Calculated properties

Crystal & Symmetry & System & Theory & Remark & Result \\
\hline
AsAlNSb & #156 & - & DFT (PBE) & doubtful: the cell is unstable against strain in DFT & C$_{11}$ -24.88 GPa; C$_{12}$ 168.8 GPa; C$_{13}$ 38.67 GPa; C$_{33}$ 125.0 GPa; C$_{44}$ 12.47 GPa \\
ZnSe$_{2}$ & #205 & at the lattice parameters of CdSe$_{2}$ & DFT (PBEsol) & - & C$_{11}$ 13.20 GPa; C$_{12}$ 30.70 GPa; C$_{44}$ 28.95 GPa \\